[r²SCAN, with a whole hole] YSI (space group Pmmn, orthorhombic), element: S, hole: whole: first-inflection energy of the sulfur K absorption edge with a full 1s core hole = 2470.6 eV, photon energy of the first S K-edge NEXAFS peak (FCH) = 2473.8 eV, cross-section σ at the first sulfur K-edge NEXAFS peak with a full 1s hole = 0.126 Mb, S K-edge XAS energy at maximum intensity, E_max (FCH) = 2475.9 eV